compound, space group, case, functional, remark, result
ScTi6Nb, P-6m2, -, MACE-MPA-0 (machine-learned potential), without LO-TO splitting, top optical phonon 210 cm⁻¹
Ni2GeSi, P21/m, under biaxial strain of -2.4% in the (001) plane, MACE-MPA-0 (machine-learned potential), -, "energy relative to the unstrained cell 10.37 meV/atom; mean in-plane stress, positive in tension -5.463 GPa"